Calculated properties

Calculations on an O atom (bonded to 1 In and 2 Ga; 3.73 Å from the defect) at an O vacancy with one H 2.2 Å away (charge -1; as H on metal; the missing O was bonded to 2 In and 2 Ga; the metals nearest to the vacant site are In at 1.5 Å, Zn at 1.7 Å, In at 2.3 Å, Ga at 2.8 Å and Ga at 3.7 Å) in a-InGaZnO (In:Ga:Zn = 4:2:3) with HSE06 on r2SCAN geometries (remark: such values missed their lab check; a learned potential made the glass; metals trap two of the electrons, and in HSE06 such forms are almost never as stable as charge +1; the sign means little, as η is near 1) yield an electric quadrupole coupling constant C_Q of the O-17 nucleus of 3.35 MHz.
With optB86b-vdW on r2SCAN geometries, we obtain for Au solute in TiSi in Pnma (rich limits set by the pure elements or spontaneous vacancies, ignoring other compounds) (remark: the same calculation in r2SCAN missed its lab check) an equilibrium activation energy for diffusion by the Ti vacancy mechanism, relative to its most stable site (Ti-rich limit) of 9.25 eV, an equilibrium activation energy Q for diffusion via Si vacancies in the Ti-rich limit, measured from its lowest-energy site of 4.08 eV, an equilibrium activation energy Q for diffusion via Ti vacancies in the Si-rich limit, measured from its lowest-energy site of 4.61 eV and an equilibrium activation energy for diffusion by the Si vacancy mechanism, relative to its most stable site (Si-rich limit) of 5.62 eV.